DFT results

Q: What does WC give for In3Cd3Pd2 (Amm2)?
A: The density of states N(E) averaged over approximately E_F ± 0.4 eV is 0.316 states/eV per atom.

Task: estimate the r2SCAN meta-GGA result for SnSi2GeSe8 (C2).
Answer: bulk modulus K 20 GPa

Q: What does SOGGA give for v(S)^0 (site 1 of 5) in Zn3Cd4S5Te2 (R3m) (42 atoms per supercell, pure elements as reference) (remark: doubtful: it includes the strain energy of another functional's geometry)?
A: The formation energy E_f is 2.75 eV.

Q: What does DFT (PBEsol) give for CuSc2Mg2 (110) (I4/mmm) (4.6-Å-thick slab)?
A: The surface energy γ is 1.11 J/m².

Task: estimate the DFT (PBEsol) result for SnSrLi2Se4 (100) (I-42m) (10.5-Å-thick slab).
Answer: EA 4.27 eV

Q: What does SCAN give for antimony thiophosphate (110) (C222_1) (5.4-Å-thick slab) (remark: doubtful: it includes the strain energy of another functional's geometry)?
A: The surface energy γ is 0.03 J/m².

Q: What does mBEEF give for Hg2Mg2Se3S (Pm)?
A: The formation energy referenced to the Pmn21 phases of MgHgSe2 and MgHgS2 is 16.58 meV per atom.

Q: What does rev-vdW-DF2 give for a freestanding sheet of arsenic triselenide (C2/m) (1L nanosheet)?
A: The EA is 4.61 eV.

Q: What does DFT (PBEsol) give for a neutral Cr vacancy in Ti2CrN3 (P-3m1) (48-atom cell)?
A: The density of states N(E) averaged over approximately E_F ± 0.4 eV is 0.417 states/eV per atom, the DOS spin polarization near E_F is 4.45 %, the net spin magnetic moment per cell is 14.38 μ_B and the maximum local spin moment is 2.033 μ_B.

Task: estimate the DFT (PBEsol) result for a film with its surfaces parallel to the (100) planes of AlZn2Mg2 (slab thickness of about 13 Å, indexed in the ordered cell, Mg atoms nearest the surface replaced with In).
Answer: avg. NN distance r_NN 2.633 angstrom, vertical height h between the lowest and highest atoms 11.98 angstrom and substituent–host nearest-neighbor distance in the film 2.876 angstrom

Task: estimate the r2SCAN meta-GGA result for Pt substituting for Pd in Ca6Pd2Ge (P31m) (1 in 6).
Answer: cell parameter a 7.806 angstrom, c lattice constant 4.674 angstrom, doped-site bond distance d_avg, averaged over the 9 nearest neighbours 3.149 angstrom and per-atom volume change ΔV/V_0 -0.556 %

Task: estimate the r2SCAN meta-GGA result for the (010) surface of W2GeSi3 (Immm) (4.0 Å film).
Answer: density of states N(E) averaged over approximately E_F ± 0.2 eV 0.959 states/eV per atom

Q: What does WC give for Heusler AlCo2Ti (110) (8.1-Å-thick slab)?
A: The density of states N(E) averaged over approximately E_F ± 0.2 eV is 0.799 states/eV per atom and the maximum local spin moment is 0.000 μ_B.

Q: What does r2SCAN meta-GGA give for Ni4MgAs2 (001) (P4_2/mnm) (9.1-Å-thick slab)?
A: The density of states N(E) averaged over approximately E_F ± 0.2 eV is 0.744 states/eV per atom.

Q: What does HSE06 hybrid DFT give for ZnNiY2O6 (R-3)?
A: The theoretical bandgap energy is 2.73 eV.

Q: What does r2SCAN meta-GGA give for Sn2Pd5 (Ibam)?
A: The volume per atom is 16.8 Å³/atom.